Calculated properties

According to rev-vdW-DF2//r2SCAN+rVV10, MoCl5 adsorbed on a full inhibitor layer of benzenethiol (bound by PhSH → C6H5S* + ½ H2; 2.0 per nm²), less one molecule per cell, on bare W(110) slab (1.48 nm² cell) (remark: not checked against measurements) has a molecular ΔE_ads (negative for binding) of -6.40 eV.

According to optB88-vdW//r2SCAN+rVV10, dichlorodimethylsilane adsorbed on amorphous HfO2 with 6.7 OH per nm² (1.19 nm² cell) (remark: not checked against measurements; includes a rearrangement of the surface; one patch of a glass that a learned potential made; the adsorbed molecule has a nearly broken bond) has a molecular ΔE_ads (negative for binding) of -0.83 eV.

According to ωB97M-V//r2SCAN+rVV10, H2 adsorbed on methylated amorphous SiO2 (a model of SiOCH), with 2.8 Si-CH3 and 1.4 OH per nm², carrying the product of O-H* + CoCp(CO)2 → O-Co(CO)2* + CpH (1.45 nm² cell) (remark: not checked against measurements; a structure isn't fully relaxed; one patch of a glass that a learned potential made; the slab may have a lower form) has a molecular ΔE_ads (negative for binding) of -0.30 eV.

According to optB88-vdW//r2SCAN+rVV10, tricarbonyl(trimethylenemethane)ruthenium adsorbed on a full inhibitor layer of butyl(dimethylamino)dimethylsilane (bound by SiMe2(nBu)(NMe2) → SiC8H20N* + ½ H2; 1.3 per nm²) on bare Cu(111) slab (1.48 nm² cell) (remark: not checked against measurements) has a molecular ΔE_ads (negative for binding) of -0.84 eV.

According to RPBE//r2SCAN+rVV10, Mo(CO)6 adsorbed on clean (100) surface of TiN (1.16 nm² cell) (remark: not checked against measurements) has a molecular ΔE_ads (negative for binding) of 0.80 eV.

According to r2SCAN+rVV10, HfCl4 adsorbed on a full inhibitor layer of butyltrihydroxysilane (bound by Si(nBu)(OH)3 → SiC4H11O3* + ½ H2; 5.1 per nm²), less one molecule per cell, on bare Ru(0001) (1.57 nm² cell) (remark: not checked against measurements; it binds more strongly between the inhibitors; the reference layer relaxed to a lower form) has a molecular ΔE_ads (negative for binding) of -0.47 eV.